Calculated properties

ScLa2CaSe4 (space group P2/m) was studied in r2SCAN+rVV10, where its real part of the relative permittivity at 633 nm equals 0.00 and its imaginary part of the relative permittivity at 633 nm equals 2.2.